| Compound | Space group | Method | Result |
|---|---|---|---|
| monoclinic C<sub>2</sub>H<sub>10</sub>Cl<sub>2</sub>N<sub>2</sub> | P2<sub>1</sub>/c, no. 14 | r2SCAN+rVV10 | electron effective mass for density of states calculations 1.2 m0; effective conduction band density of states (300 K) 3.4e+19 per cm³; energy separation to the next conduction band 0.52 eV; effective mass (holes) 1.7 m0; valence band DOS mass 1.8 m0; valence-band effective DOS at 300 K 6.1e+19 per cm³ |
| monoclinic NpRbCl<sub>5</sub> | C2/c, no. 15 | r2SCAN+rVV10 | electron effective mass for density of states calculations 15 m0; effective conduction band density of states (300 K) 1.5e+21 per cm³; separation between the lowest conduction band and the next one of the same spin 0.04 eV; effective mass (holes) 8.4 m0; valence band DOS mass 9.5 m0; valence-band effective DOS at 300 K 7.4e+20 per cm³ |